First-principles data

formula	space group	experimental value	theory	theoretical band gap with spin-orbit coupling [eV]
HgSnPo	P4/nmm, no. 129	-	HSE06	0.00
Zr5SnSb2	I4/mcm, no. 140	-	r2SCAN	0.00
Ra2EuTeO6	Fm-3m, no. 225	-	r2SCAN	0.00
LaPtSb	P3m1	-	r2SCAN+rVV10	0.00
Y3AuGa3	C2/m, no. 12	-	r2SCAN	0.00
ordered Hf2.5Zr0.5C2	C2/m, no. 12	-	r2SCAN	0.00
Ta3AsS3	P63/m, no. 176	-	HSE06	0.00
BaPd2Sb2	P21/m, no. 11	-	HSE06	0.00
Ni5SbP	P4/mmm	-	r2SCAN	0.00
Np2Ir3Zn	R-3m, no. 166	-	r2SCAN	0.00
Fe3Pt4Cu2	C2/m, no. 12	-	r2SCAN	0.00
Y2Ir7	R-3m, no. 166	-	r2SCAN	0.00
Y8SiBi5	I-4, no. 82	-	r2SCAN+rVV10	0.00
Pd3Te4	C2/m, no. 12	Pd1.5Te2 (alloy): band gap 0 eV (a metal, no gap)	HSE06	0.00
ordered In0.125Ga0.875N	Cm, no. 8	-	HSE06	2.69
NaCeSn	P63/mmc, no. 194	-	r2SCAN	0.00